DFT results

compound  space group  system  theory  remark  result
Ni2MnCa2  No. 12  -  HSE06  -  density of states within about 0.4 eV of the Fermi level 0.372 states/eV per atom; largest spin moment on one atom 4.361 μB
Fe3NiCo2  No. 12  -  LDA  -  density of states within about 0.4 eV of the Fermi level 1.175 states/eV per atom; spin polarisation near the Fermi level -35.01 %; largest spin moment on one atom 2.548 μB
GaCuZr  No. 187  -  rev-vdW-DF2  -  density of states within about 0.4 eV of the Fermi level 0.518 states/eV per atom
Nb2Se3Te  No. 187  -  rMS-RPBEl  -  density of states within about 0.4 eV of the Fermi level 0.783 states/eV per atom
AlAuZr  No. 38  -  LDA  -  density of states within about 0.4 eV of the Fermi level 0.639 states/eV per atom
CoGe2  No. 64  +1.8% shear, axes [001] and [100]  LDA  -  density of states within about 0.4 eV of the Fermi level 0.473 states/eV per atom
NiWS4  P2/c  -  HSE06  doubtful: a missing or small moment may come from starting with too little spin, or none  density of states within about 0.4 eV of the Fermi level 0.404 states/eV per atom
Sn4Ag4CaBa  No. 65  -  WC  -  density of states within about 0.4 eV of the Fermi level 0.372 states/eV per atom
Ni2CoScB2  No. 66  -  r2SCAN  -  density of states within about 0.4 eV of the Fermi level 0.410 states/eV per atom; highest zone-centre vibration of the computed cell 717.8 cm⁻¹
CdTi2  No. 69  -  HSE06  -  density of states within about 0.4 eV of the Fermi level 0.425 states/eV per atom
Zn3Al  P-1  -  PBEsol  -  density of states within about 0.4 eV of the Fermi level 0.286 states/eV per atom
AuNbHf2  No. 123  -  LDA (VWN)  -  density of states within about 0.4 eV of the Fermi level 1.002 states/eV per atom
Al3Ni2Ru  No. 123  -  HSE06  -  density of states within about 0.4 eV of the Fermi level 0.239 states/eV per atom
Pt3SnZrSe10  No. 156  pressurized to 6 GPa  r2SCAN+D3(BJ)  -  density of states within about 0.4 eV of the Fermi level 0.152 states/eV per atom
PbPtAl2Ca  No. 42  -  r2SCAN+SOC  -  density of states within about 0.4 eV of the Fermi level 0.324 states/eV per atom
RhNiMnSc  No. 47  -  revTPSS  -  density of states within about 0.4 eV of the Fermi level 0.426 states/eV per atom; spin polarisation near the Fermi level -21.34 %; largest spin moment on one atom 3.706 μB